Calculated properties

| Compound | Case | Functional | Remark | Core-level Hf 4f7/2 binding-energy shift (relative to Hf bonded to 4 O in gaseous Hf(OMe)4) [eV] |
|---|---|---|---|---|
| a-HfO$_2$ (6.7 OH/nm²) | Hf atom (bonded to 4 O, and to 3 O of the surface) of intact adsorbed Hf(OMe)4, coverage 0.84 per nm² | HSE06 ΔSCF on r2SCAN+rVV10 geometries | not checked against measurements; one small patch, and a learned potential made the glass; less sure for a transition metal in a compound | -0.23 |